Within HSE, a Ga dangling bond (backed by three N) after H addition, near the Si3N4/GaN(1-100) interface (0.6 Å from interface 1 on the GaN side) (remark: one site in one model; a lower structure may be missing; not checked against measurements) is found to have a binding energy of H (positive for bound) referenced to the H interstitial 5.3 Å deep in GaN, E_F at midgap of GaN of 0.23 eV and a hydrogen binding energy (> 0 if bound) relative to the interstitial 5.3 Å within GaN, E_F at the CBM of GaN of 2.46 eV.